First-principles data

| formula | space group | case | method | result |
|---|---|---|---|---|
| CdBeS2 | Pna21 | interstitial Be | r²SCAN with HSE06 band edges | 300 K emission peak width (FWHM) for capture of a VBM hole by the +1 charge state 0.54 eV |
| TlAgS | Pnma | (100) surface, ending in half a plane of Tl over S, from the bulk band edges | DFT-HSE06 | electron affinity 3.08 eV |